{"formula": "clean NiAl(110) surface after uptake of 4.3 O atoms/nm²", "case": "reaction 1/2 O2(g) → O(surface), 0.92 nm² cell", "xc": "r²SCAN+rVV10", "remark": "this method missed its lab check", "avg. reaction energy, zero to current coverage [eV]": -3.67, "incremental reaction energy, averaged from 1.1 per nm² up to this coverage [eV]": -3.79}